Simulation summary

bare Al(111) substrate, ordered monolayer of the phosphonic acid C6H7O3P (R-PO(OH)2 → RPO3H* + ½ H2, R = phenyl), coverage 3.63 molecules nm⁻², 1 per surface cell / r2SCAN+rVV10 on rev-vdW-DF2 geometries (remark: not checked against measurements) / substrate workfunction (WF) before SAM deposition 4.17 eV